orthorhombic ZrNb₃C₄ (Cmmm) by r2SCAN => reflection dip wavelength λ_dip 490 nm, reflectance R(λ_dip) 33 %
cubic TiNiIrZn (F4̄3m) by r2SCAN => reflection dip wavelength λ_dip 520 nm, reflectance R(λ_dip) 48 %
orthorhombic MnPt₂ (Cmcm) by r2SCAN => reflection dip wavelength λ_dip 390 nm, reflectance R(λ_dip) 55 %
cubic ScMgPdIn (F4̄3m) by r2SCAN => reflection dip wavelength λ_dip 490 nm, reflectance R(λ_dip) 26 %
hexagonal Y₅Sn₄ (P6₃/mcm) by r2SCAN => reflection dip wavelength λ_dip 420 nm, reflectance R(λ_dip) 40 %
tetragonal Zr₄CoRu₃ (P4/mmm) by r2SCAN => reflection dip wavelength λ_dip 460 nm, reflectance R(λ_dip) 49 %
tetragonal CaLa₂Pt₄Ga₃ (P4̄m2) by r2SCAN => reflection dip wavelength λ_dip 410 nm, reflectance R(λ_dip) 37 %
Hf3Pt12Zn (P4/mmm) by r2SCAN => reflection dip wavelength λ_dip 530 nm, reflectance R(λ_dip) 57 %
hexagonal Nb₄InSiC₂ (P6̄m2) by r2SCAN => reflection dip wavelength λ_dip 720 nm, reflectance R(λ_dip) 45 %
tetragonal V₃Ga (P4/mmm) by r2SCAN => reflection dip wavelength λ_dip 480 nm, reflectance R(λ_dip) 54 %
orthorhombic Sr₃Pd₄As₄ (Immm) by r2SCAN => reflection dip wavelength λ_dip 420 nm, reflectance R(λ_dip) 28 %
trigonal LiAcPt₂Ge₂ (P3̄m1) by r2SCAN => reflection dip wavelength λ_dip 410 nm, reflectance R(λ_dip) 33 %
MgSc2TaN4 (P2/m) by r2SCAN => reflection dip wavelength λ_dip 600 nm, reflectance R(λ_dip) 9 %
monoclinic Ba₂Rh₂Sn (C2/c) by r2SCAN => reflection dip wavelength λ_dip 430 nm, reflectance R(λ_dip) 45 %
tetragonal Hf₂ZrNbN (P4/mmm) by r2SCAN => reflection dip wavelength λ_dip 450 nm, reflectance R(λ_dip) 48 %
tetragonal Mg₃NiPd₂ (P4/mmm) by r2SCAN => reflection dip wavelength λ_dip 460 nm, reflectance R(λ_dip) 50 %
orthorhombic CaLaIr₂Ga (Imm2) by r2SCAN => reflection dip wavelength λ_dip 450 nm, reflectance R(λ_dip) 42 %
La2Pd4InGa3 (P-4m2) by r2SCAN => reflection dip wavelength λ_dip 420 nm, reflectance R(λ_dip) 36 %
orthorhombic Tl₂PdSe₂ (Pbam) by r²SCAN+rVV10 => reflection dip wavelength λ_dip 400 nm, reflectance R(λ_dip) 41 %
hexagonal YWGe₃ (P6₃/mmc) by r2SCAN => reflection dip wavelength λ_dip 660 nm, reflectance R(λ_dip) 46 %
orthorhombic CuZnAl (Pnma) by r2SCAN => reflection dip wavelength λ_dip 490 nm, reflectance R(λ_dip) 55 %
orthorhombic Ti₆VIr₅ (Cmmm) by r2SCAN => reflection dip wavelength λ_dip 430 nm, reflectance R(λ_dip) 49 %
TiMoGaC (P63mc) by r2SCAN => reflection dip wavelength λ_dip 560 nm, reflectance R(λ_dip) 46 %
tetragonal Cr₂CoIr (P4/mmm) by r2SCAN => reflection dip wavelength λ_dip 640 nm, reflectance R(λ_dip) 56 %
ScTi2Ni2 (P4/mbm) by r2SCAN => reflection dip wavelength λ_dip 440 nm, reflectance R(λ_dip) 48 %
BaCoAl4 (Pmma) by r2SCAN => reflection dip wavelength λ_dip 700 nm, reflectance R(λ_dip) 48 %
orthorhombic CuZn₃ (Cmcm) by r2SCAN => reflection dip wavelength λ_dip 660 nm, reflectance R(λ_dip) 41 %
tetragonal Sr₂MgNi₃As₄ (P4̄m2) by r2SCAN => reflection dip wavelength λ_dip 560 nm, reflectance R(λ_dip) 21 %
SrMgAu4Sn2 (R-3m) by r2SCAN => reflection dip wavelength λ_dip 420 nm, reflectance R(λ_dip) 59 %
tetragonal BaAg₂GaGe (P4/nmm) by r2SCAN => reflection dip wavelength λ_dip 440 nm, reflectance R(λ_dip) 31 %
trigonal Ti₉O₂N₄ (P3̄c1) by r2SCAN => reflection dip wavelength λ_dip 470 nm, reflectance R(λ_dip) 46 %
tetragonal Sr₂Pt₃InGe₄ (P4̄m2) by r2SCAN => reflection dip wavelength λ_dip 600 nm, reflectance R(λ_dip) 45 %